We ran r2SCAN+rVV10 on Mo2SeTe3 (#44) (remark: doubtful) and found that its hole effective mass (harmonic mean over directions) is 1.304 m0.
When a sheet of TaMoS2Se2 (+2% biaxial strain in its plane) is calculated with GGA-PBE, the near-Fermi-level density of states (DOS, window half-width ≈ 0.2 eV) is 0.385 states/eV per atom, the E_strained − E_unstrained is 10.56 meV per atom and the average in-plane stress σ_2D (+ tensile, − compressive) is 2.571 N/m.